Relaxed structures from a DFT study of the Ga vacancy at the threading edge (a-type) dislocation in GaN (P63mc)

They can include metastable forms and reference structures, such as a clean host or a free molecule. Learned potentials proposed many of the starting structures, and made any amorphous part.

The defect in the dipole's cell (Ga339N340, net moment 1 μB), relaxed in r2SCAN:
679
Lattice="27.1075 0 -0.0001 1.6682 27.6389 -0.0003 0 0 10.3674" pbc="T T T"
Ga 19.482 0.191 0.001
Ga 22.839 0.225 0.001
Ga 16.123 0.277 0.002
Ga 26.235 0.366 0
Ga 2.538 0.537 0
Ga 12.723 0.466 0.001
Ga 5.943 0.677 0
Ga 9.319 0.65 0
Ga 16.822 17.029 0
Ga 25.491 17.018 -0.001
Ga 1.411 17.228 0
Ga 13.801 17.234 0.001
Ga 4.494 17.372 -0.001
Ga 10.726 17.374 0
Ga 18.954 19.737 0.035
Ga 23.344 19.724 0.036
Ga 21.143 22.282 0.027
Ga 19.451 25.125 0.007
Ga 22.836 25.103 0.006
Ga 16.028 25.324 0.002
Ga 26.264 25.264 0.002
Ga 2.564 25.436 0
Ga 12.637 25.509 0
Ga 5.942 25.567 -0.001
Ga 9.287 25.597 0
N 21.159 19.449 1.736
N 18.024 8.418 1.944
N 21.159 8.369 1.943
N 24.298 8.423 1.943
N 14.93 8.562 1.944
N 27.402 8.574 1.942
N 3.316 8.8 1.934
N 11.913 8.777 1.938
N 6.132 9.196 1.886
N 9.095 9.174 1.89
N 19.625 11.161 1.932
N 22.693 11.16 1.932
N 16.59 11.307 1.935
N 25.734 11.308 1.934
N 1.62 11.541 1.936
N 13.6 11.532 1.938
N 4.557 11.832 1.921
N 10.668 11.819 1.923
N 7.616 11.943 1.918
N 21.158 13.899 1.921
N 18.154 14.033 1.92
N 24.164 14.026 1.919
N 15.185 14.291 1.937
N 27.136 14.288 1.936
N 3.011 14.527 1.934
N 12.207 14.523 1.935
N 6.067 14.66 1.932
N 9.159 14.659 1.933
N 19.691 16.714 1.882
N 22.623 16.703 1.88
N 16.776 17.04 1.938
N 25.54 17.026 1.937
N 1.432 17.242 1.94
N 13.78 17.251 1.941
N 4.5 17.38 1.94
N 7.612 17.428 1.941
N 10.721 17.384 1.941
N 18.487 19.782 1.918
N 23.823 19.766 1.917
N 26.831 19.938 1.929
N 15.48 19.962 1.931
N 2.845 20.073 1.942
N 12.369 20.092 1.944
N 6.02 20.152 1.946
N 9.204 20.159 1.947
N 16.128 0.249 1.969
N 19.482 0.166 1.968
N 22.835 0.196 1.967
N 26.234 0.334 1.964
N 12.726 0.438 1.968
N 2.536 0.505 1.965
N 9.32 0.63 1.972
N 5.943 0.656 1.971
N 17.839 2.912 1.962
N 21.155 2.883 1.96
N 24.486 2.94 1.96
N 14.498 3.026 1.964
N 0.753 3.076 1.961
N 11.097 3.226 1.969
N 4.17 3.263 1.967
N 7.636 3.436 1.982
N 19.528 5.616 1.954
N 22.79 5.623 1.954
N 16.262 5.691 1.957
N 26.071 5.71 1.955
N 12.962 5.845 1.962
N 2.288 5.874 1.96
N 5.702 6.147 1.972
N 9.56 6.117 1.974
N 21.141 22.271 2.012
N 17.587 22.532 1.968
N 24.707 22.5 1.966
N 14.211 22.728 1.96
N 28.097 22.681 1.958
N 4.317 22.814 1.956
N 10.903 22.845 1.958
N 7.615 22.874 1.957
N 19.45 25.098 1.979
N 22.839 25.076 1.978
N 26.27 25.239 1.966
N 16.024 25.302 1.968
N 2.567 25.409 1.962
N 5.941 25.545 1.963
N 12.635 25.49 1.965
N 9.286 25.578 1.965
Ga 19.756 18.509 2.539
Ga 22.554 18.495 2.539
Ga 19.491 2.016 2.592
Ga 22.828 2.044 2.591
Ga 16.149 2.1 2.592
Ga 26.2 2.173 2.591
Ga 2.497 2.346 2.594
Ga 12.761 2.286 2.594
Ga 5.928 2.518 2.597
Ga 9.337 2.493 2.597
Ga 21.159 4.724 2.589
Ga 17.878 4.754 2.59
Ga 24.449 4.78 2.589
Ga 0.665 4.912 2.589
Ga 14.577 4.869 2.59
Ga 4.057 5.103 2.594
Ga 11.204 5.069 2.595
Ga 7.645 5.304 2.634
Ga 16.428 7.53 2.59
Ga 19.576 7.456 2.589
Ga 22.744 7.462 2.588
Ga 25.901 7.547 2.589
Ga 1.9 7.698 2.59
Ga 13.331 7.674 2.592
Ga 4.909 7.91 2.59
Ga 10.319 7.887 2.593
Ga 21.159 10.2 2.586
Ga 18.066 10.252 2.588
Ga 24.255 10.256 2.587
Ga 15.023 10.404 2.588
Ga 27.305 10.414 2.587
Ga 3.192 10.641 2.585
Ga 12.032 10.623 2.586
Ga 6.111 10.986 2.585
Ga 9.114 10.97 2.586
Ga 19.62 12.98 2.582
Ga 22.695 12.98 2.581
Ga 16.598 13.141 2.582
Ga 25.723 13.14 2.581
Ga 1.596 13.385 2.584
Ga 13.622 13.378 2.585
Ga 4.572 13.644 2.587
Ga 10.649 13.634 2.588
Ga 7.613 13.744 2.587
Ga 21.155 15.702 2.565
Ga 24.168 15.842 2.571
Ga 18.146 15.851 2.572
Ga 15.209 16.136 2.587
Ga 27.11 16.131 2.586
Ga 3.004 16.355 2.588
Ga 12.213 16.353 2.589
Ga 6.067 16.48 2.589
Ga 9.156 16.479 2.589
Ga 16.916 18.888 2.575
Ga 25.393 18.87 2.573
Ga 1.324 19.077 2.581
Ga 13.886 19.088 2.583
Ga 4.452 19.21 2.585
Ga 10.769 19.215 2.586
Ga 7.613 19.257 2.587
Ga 19.215 21.506 2.593
Ga 23.078 21.484 2.595
Ga 26.471 21.74 2.58
Ga 15.828 21.769 2.582
Ga 2.691 21.898 2.584
Ga 12.522 21.92 2.586
Ga 5.98 21.983 2.587
Ga 9.25 21.991 2.587
Ga 21.141 24.162 2.592
Ga 24.598 24.331 2.588
Ga 17.688 24.367 2.588
Ga 28.013 24.51 2.588
Ga 4.282 24.649 2.589
Ga 14.287 24.565 2.589
Ga 7.619 24.712 2.59
Ga 10.94 24.684 2.59
Ga 22.828 26.939 2.592
Ga 19.463 26.963 2.593
Ga 16.058 27.148 2.592
Ga 26.232 27.078 2.592
Ga 2.534 27.245 2.591
Ga 12.657 27.339 2.592
Ga 5.933 27.391 2.591
Ga 9.294 27.429 2.592
Ga 7.607 8.458 2.716
N 19.675 18.45 4.448
N 22.636 18.434 4.447
N 21.159 4.741 4.547
N 17.88 4.77 4.548
N 24.447 4.799 4.546
N 0.658 4.934 4.548
N 16.435 7.526 4.536
N 19.578 7.457 4.536
N 22.743 7.465 4.535
N 25.893 7.545 4.534
N 1.88 7.686 4.529
N 13.349 7.66 4.532
N 4.872 7.883 4.52
N 10.352 7.859 4.523
N 7.605 8.16 4.509
N 18.061 10.24 4.529
N 21.159 10.194 4.527
N 24.26 10.246 4.528
N 15.014 10.383 4.53
N 27.313 10.394 4.528
N 3.201 10.62 4.526
N 12.022 10.601 4.528
N 6.125 10.943 4.503
N 9.098 10.925 4.506
N 19.612 12.966 4.516
N 22.703 12.966 4.516
N 16.577 13.114 4.522
N 25.744 13.115 4.521
N 1.614 13.361 4.528
N 13.604 13.353 4.529
N 4.588 13.621 4.521
N 10.633 13.609 4.523
N 7.613 13.723 4.518
N 21.154 15.683 4.492
N 18.117 15.816 4.505
N 24.197 15.807 4.503
N 15.192 16.11 4.53
N 27.127 16.106 4.529
N 3.017 16.337 4.531
N 12.2 16.333 4.532
N 6.073 16.467 4.53
N 9.151 16.466 4.53
N 25.42 18.846 4.521
N 16.891 18.863 4.524
N 1.337 19.066 4.535
N 13.873 19.075 4.537
N 4.458 19.206 4.538
N 10.763 19.21 4.539
N 7.613 19.255 4.538
N 2.691 21.913 4.55
N 5.981 21.997 4.548
N 9.25 22.003 4.548
N 19.491 2.039 4.556
N 16.146 2.126 4.557
N 22.831 2.071 4.554
N 26.202 2.205 4.553
N 12.758 2.316 4.56
N 2.498 2.38 4.558
N 5.929 2.542 4.568
N 9.333 2.517 4.568
N 14.582 4.887 4.551
N 4.051 5.129 4.558
N 11.207 5.093 4.56
N 7.641 5.316 4.593
N 19.228 21.513 4.576
N 23.057 21.489 4.576
N 15.829 21.781 4.558
N 26.468 21.755 4.556
N 12.522 21.931 4.551
N 21.139 24.192 4.572
N 17.685 24.398 4.561
N 24.598 24.363 4.559
N 28.015 24.544 4.554
N 14.283 24.593 4.556
N 4.285 24.677 4.553
N 7.62 24.735 4.553
N 10.938 24.707 4.554
N 19.458 26.991 4.563
N 22.83 26.967 4.563
N 26.235 27.113 4.557
N 16.053 27.18 4.56
N 2.537 27.282 4.556
N 5.936 27.421 4.558
N 12.652 27.368 4.56
N 9.293 27.454 4.56
Ga 19.482 0.192 5.186
Ga 22.84 0.227 5.184
Ga 16.122 0.279 5.185
Ga 26.237 0.37 5.184
Ga 2.539 0.54 5.184
Ga 12.721 0.47 5.184
Ga 5.943 0.68 5.183
Ga 9.318 0.653 5.184
Ga 17.839 2.933 5.182
Ga 21.156 2.904 5.181
Ga 24.488 2.966 5.18
Ga 0.753 3.106 5.18
Ga 14.497 3.052 5.181
Ga 4.17 3.297 5.18
Ga 11.095 3.257 5.181
Ga 7.635 3.447 5.182
Ga 19.529 5.626 5.178
Ga 22.789 5.635 5.177
Ga 16.267 5.699 5.177
Ga 26.067 5.722 5.175
Ga 2.281 5.885 5.171
Ga 12.968 5.853 5.173
Ga 9.558 6.14 5.17
Ga 5.704 6.175 5.169
Ga 18.024 8.41 5.179
Ga 21.159 8.366 5.178
Ga 24.298 8.417 5.177
Ga 14.933 8.545 5.18
Ga 27.399 8.559 5.178
Ga 3.307 8.777 5.178
Ga 11.92 8.753 5.179
Ga 6.162 9.139 5.157
Ga 9.061 9.116 5.159
Ga 19.621 11.148 5.176
Ga 22.697 11.148 5.176
Ga 16.577 11.285 5.178
Ga 25.746 11.287 5.177
Ga 1.631 11.517 5.176
Ga 13.588 11.507 5.177
Ga 4.577 11.804 5.173
Ga 10.647 11.789 5.174
Ga 7.615 11.918 5.172
Ga 21.157 13.881 5.164
Ga 18.133 14.004 5.175
Ga 24.185 13.998 5.175
Ga 15.167 14.264 5.176
Ga 27.154 14.263 5.176
Ga 3.029 14.505 5.179
Ga 12.19 14.5 5.18
Ga 6.074 14.645 5.179
Ga 9.151 14.643 5.179
Ga 19.667 16.665 5.164
Ga 22.647 16.655 5.164
Ga 16.76 17.019 5.174
Ga 25.555 17.007 5.174
Ga 1.444 17.227 5.182
Ga 13.768 17.234 5.183
Ga 4.507 17.372 5.182
Ga 7.612 17.422 5.182
Ga 10.713 17.375 5.183
Ga 21.16 19.196 5.232
Ga 18.478 19.743 5.193
Ga 23.833 19.725 5.193
Ga 26.837 19.931 5.193
Ga 15.473 19.952 5.194
Ga 2.849 20.076 5.185
Ga 12.365 20.092 5.186
Ga 6.021 20.158 5.183
Ga 9.203 20.163 5.183
Ga 21.133 22.332 5.228
Ga 24.707 22.529 5.195
Ga 17.582 22.56 5.194
Ga 28.097 22.709 5.184
Ga 4.318 22.837 5.182
Ga 14.21 22.751 5.184
Ga 7.615 22.892 5.182
Ga 10.903 22.863 5.183
Ga 19.442 25.132 5.192
Ga 22.843 25.108 5.191
Ga 16.02 25.334 5.187
Ga 26.272 25.274 5.187
Ga 2.569 25.443 5.184
Ga 12.632 25.517 5.184
Ga 5.944 25.572 5.183
Ga 9.285 25.602 5.184
N 21.162 19.551 6.992
N 26.234 0.334 7.148
N 2.536 0.504 7.149
N 17.839 2.913 7.145
N 21.155 2.884 7.144
N 24.487 2.941 7.144
N 14.497 3.028 7.148
N 0.753 3.076 7.145
N 19.528 5.617 7.138
N 22.79 5.624 7.137
N 16.262 5.692 7.14
N 26.072 5.711 7.139
N 12.961 5.846 7.146
N 2.288 5.874 7.144
N 18.024 8.418 7.127
N 21.159 8.37 7.126
N 24.298 8.423 7.126
N 14.93 8.563 7.128
N 27.402 8.574 7.127
N 3.316 8.799 7.118
N 11.913 8.778 7.121
N 6.132 9.195 7.07
N 9.095 9.174 7.073
N 19.625 11.161 7.115
N 22.693 11.161 7.114
N 16.59 11.308 7.121
N 25.734 11.309 7.12
N 1.62 11.54 7.12
N 13.6 11.532 7.121
N 4.557 11.832 7.105
N 10.667 11.818 7.107
N 7.617 11.943 7.102
N 21.158 13.898 7.089
N 18.154 14.036 7.11
N 24.164 14.028 7.109
N 15.185 14.29 7.121
N 27.136 14.287 7.119
N 3.011 14.527 7.118
N 12.207 14.523 7.119
N 6.067 14.66 7.116
N 9.159 14.659 7.117
N 19.693 16.724 7.083
N 22.622 16.711 7.083
N 16.775 17.042 7.117
N 25.541 17.027 7.115
N 1.433 17.243 7.124
N 13.78 17.251 7.125
N 4.501 17.38 7.125
N 7.612 17.428 7.125
N 10.721 17.385 7.126
N 18.471 19.772 7.133
N 23.842 19.753 7.132
N 26.829 19.931 7.14
N 15.482 19.955 7.142
N 2.845 20.071 7.134
N 12.37 20.09 7.136
N 6.02 20.151 7.133
N 9.204 20.158 7.134
N 14.214 22.727 7.146
N 28.093 22.68 7.143
N 4.316 22.814 7.141
N 10.904 22.845 7.143
N 7.615 22.873 7.141
N 2.566 25.408 7.147
N 5.941 25.545 7.147
N 9.286 25.578 7.149
N 19.482 0.169 7.152
N 22.838 0.2 7.15
N 16.125 0.253 7.152
N 12.726 0.438 7.152
N 9.32 0.63 7.156
N 5.943 0.655 7.155
N 11.097 3.226 7.153
N 4.17 3.263 7.151
N 7.636 3.436 7.166
N 5.702 6.147 7.155
N 9.56 6.117 7.157
N 21.138 22.336 7.179
N 17.595 22.53 7.155
N 24.695 22.497 7.153
N 19.446 25.112 7.161
N 22.842 25.088 7.161
N 26.269 25.238 7.151
N 16.025 25.302 7.153
N 12.635 25.49 7.15
Ga 21.154 15.693 7.748
Ga 19.794 18.535 7.726
Ga 22.519 18.519 7.726
Ga 23.016 21.474 7.749
Ga 19.491 2.019 7.776
Ga 22.83 2.046 7.775
Ga 16.147 2.102 7.776
Ga 26.2 2.172 7.775
Ga 2.497 2.346 7.777
Ga 12.761 2.286 7.778
Ga 5.928 2.518 7.781
Ga 9.337 2.493 7.781
Ga 21.159 4.725 7.773
Ga 17.877 4.755 7.773
Ga 24.449 4.781 7.772
Ga 0.665 4.912 7.773
Ga 14.576 4.87 7.774
Ga 4.057 5.103 7.777
Ga 11.204 5.069 7.779
Ga 7.645 5.304 7.818
Ga 16.428 7.53 7.774
Ga 19.576 7.456 7.773
Ga 22.745 7.462 7.772
Ga 25.901 7.547 7.773
Ga 1.9 7.698 7.774
Ga 13.331 7.675 7.776
Ga 4.909 7.91 7.774
Ga 10.319 7.887 7.777
Ga 21.159 10.201 7.769
Ga 18.067 10.252 7.771
Ga 24.255 10.257 7.77
Ga 15.023 10.405 7.773
Ga 27.305 10.415 7.772
Ga 3.192 10.641 7.769
Ga 12.032 10.623 7.77
Ga 6.111 10.985 7.768
Ga 9.114 10.97 7.77
Ga 19.624 12.981 7.763
Ga 22.692 12.98 7.763
Ga 16.598 13.143 7.769
Ga 25.723 13.142 7.768
Ga 1.595 13.385 7.769
Ga 13.623 13.379 7.769
Ga 4.572 13.644 7.771
Ga 10.649 13.634 7.772
Ga 7.613 13.744 7.771
Ga 24.166 15.847 7.757
Ga 18.149 15.858 7.758
Ga 15.212 16.136 7.77
Ga 27.107 16.131 7.769
Ga 3.003 16.354 7.773
Ga 12.215 16.353 7.773
Ga 6.067 16.48 7.773
Ga 9.157 16.479 7.773
Ga 16.929 18.877 7.801
Ga 25.382 18.858 7.802
Ga 1.321 19.074 7.78
Ga 13.889 19.085 7.781
Ga 4.451 19.209 7.774
Ga 10.77 19.214 7.775
Ga 7.613 19.256 7.774
Ga 19.266 21.5 7.753
Ga 26.458 21.74 7.767
Ga 15.839 21.769 7.768
Ga 2.687 21.897 7.77
Ga 12.525 21.92 7.772
Ga 5.979 21.983 7.772
Ga 9.25 21.991 7.772
Ga 21.141 24.194 7.79
Ga 24.593 24.328 7.778
Ga 17.692 24.366 7.779
Ga 28.011 24.509 7.775
Ga 4.281 24.649 7.774
Ga 14.289 24.563 7.776
Ga 7.619 24.712 7.774
Ga 10.941 24.684 7.775
Ga 22.831 26.946 7.778
Ga 19.459 26.971 7.778
Ga 16.058 27.148 7.777
Ga 26.231 27.077 7.776
Ga 2.533 27.244 7.776
Ga 12.657 27.338 7.777
Ga 5.933 27.39 7.776
Ga 9.294 27.428 7.776
Ga 7.607 8.458 7.9
N 20.351 18.447 9.629
N 21.957 18.44 9.627
N 19.491 2.039 9.74
N 16.146 2.125 9.741
N 22.831 2.07 9.738
N 26.201 2.203 9.737
N 12.758 2.314 9.744
N 2.498 2.377 9.742
N 21.16 4.74 9.731
N 17.88 4.769 9.732
N 24.448 4.799 9.73
N 0.659 4.933 9.732
N 14.581 4.886 9.735
N 4.051 5.129 9.742
N 11.207 5.093 9.744
N 16.434 7.525 9.719
N 19.577 7.456 9.72
N 22.744 7.463 9.719
N 25.894 7.545 9.717
N 1.879 7.689 9.714
N 13.35 7.663 9.716
N 4.872 7.884 9.704
N 10.353 7.86 9.707
N 7.605 8.162 9.693
N 18.058 10.236 9.711
N 21.159 10.189 9.711
N 24.263 10.242 9.711
N 15.018 10.39 9.714
N 27.308 10.402 9.713
N 3.197 10.624 9.71
N 12.025 10.604 9.712
N 6.124 10.945 9.687
N 9.099 10.927 9.69
N 19.61 12.95 9.698
N 22.704 12.95 9.697
N 16.595 13.132 9.708
N 25.725 13.133 9.707
N 1.602 13.37 9.713
N 13.615 13.361 9.714
N 4.583 13.625 9.706
N 10.638 13.613 9.707
N 7.613 13.726 9.702
N 21.153 15.602 9.665
N 24.127 15.85 9.689
N 18.184 15.857 9.69
N 15.238 16.126 9.716
N 27.079 16.123 9.715
N 2.995 16.343 9.716
N 12.222 16.34 9.717
N 6.066 16.471 9.714
N 9.157 16.469 9.715
N 25.123 18.842 9.738
N 17.184 18.857 9.739
N 1.235 19.066 9.73
N 13.974 19.074 9.731
N 4.426 19.207 9.726
N 10.796 19.21 9.726
N 7.614 19.256 9.725
N 19.305 21.545 9.741
N 22.981 21.529 9.738
N 26.431 21.746 9.736
N 15.867 21.771 9.738
N 2.675 21.906 9.733
N 12.539 21.925 9.735
N 5.976 21.993 9.732
N 9.255 22 9.732
N 17.695 24.385 9.749
N 24.589 24.351 9.747
N 28.007 24.532 9.739
N 14.292 24.581 9.742
N 4.281 24.671 9.738
N 7.62 24.731 9.738
N 10.942 24.701 9.739
N 19.457 26.991 9.749
N 22.831 26.967 9.748
N 26.233 27.107 9.741
N 16.055 27.174 9.744
N 2.535 27.276 9.74
N 5.936 27.417 9.742
N 12.654 27.363 9.745
N 9.294 27.45 9.744
N 5.929 2.541 9.752
N 9.334 2.515 9.752
N 7.641 5.316 9.777
N 21.14 24.193 9.77
Ga 6.161 9.14 10.341
Ga 9.062 9.117 10.343
Ga 19.763 16.693 10.332
Ga 22.549 16.686 10.331
Ga 17.839 2.932 10.365
Ga 21.156 2.903 10.365
Ga 24.488 2.965 10.364
Ga 0.753 3.105 10.364
Ga 14.496 3.051 10.365
Ga 4.17 3.296 10.364
Ga 11.096 3.256 10.364
Ga 7.635 3.446 10.366
Ga 19.529 5.625 10.362
Ga 22.789 5.633 10.361
Ga 16.266 5.699 10.36
Ga 26.068 5.722 10.359
Ga 2.28 5.886 10.354
Ga 12.969 5.855 10.356
Ga 9.559 6.14 10.354
Ga 5.703 6.176 10.353
Ga 18.023 8.408 10.362
Ga 21.159 8.363 10.361
Ga 24.3 8.415 10.361
Ga 14.935 8.549 10.363
Ga 27.397 8.563 10.362
Ga 3.306 8.779 10.361
Ga 11.921 8.755 10.363
Ga 19.618 11.139 10.36
Ga 22.7 11.139 10.36
Ga 16.583 11.295 10.36
Ga 25.739 11.298 10.36
Ga 1.627 11.522 10.36
Ga 13.592 11.512 10.361
Ga 4.575 11.806 10.357
Ga 10.648 11.791 10.358
Ga 7.615 11.92 10.356
Ga 21.157 13.844 10.36
Ga 18.159 14.025 10.353
Ga 24.158 14.02 10.353
Ga 15.181 14.274 10.361
Ga 27.14 14.274 10.36
Ga 3.021 14.509 10.363
Ga 12.197 14.504 10.364
Ga 6.072 14.647 10.363
Ga 9.154 14.645 10.363
Ga 7.612 17.422 10.366
Ga 15.639 19.929 10.363
Ga 26.669 19.908 10.362
Ga 2.793 20.067 10.365
Ga 12.421 20.083 10.366
Ga 6.008 20.154 10.365
Ga 9.217 20.16 10.365
Ga 17.62 22.529 10.365
Ga 24.671 22.499 10.363
Ga 14.233 22.732 10.366
Ga 28.074 22.69 10.365
Ga 4.309 22.828 10.365
Ga 7.615 22.887 10.366
Ga 10.912 22.855 10.366
